r2SCAN run on spinel CoRh₂O₄, (100) slab finished: r2SCAN molecular adsorption energy of H₂O = -1.42 eV